We ran DFT (r2SCAN) on a (10-10)-oriented Ag3LaSb2 surface in #164 (16.0 Å film) and found that its nearest-neighbor distance averaged over all atoms is 2.851 Å, its vertical distance between the film's topmost and bottommost nuclei is 15.12 Å and its shortest interatomic distance is 2.652 Å.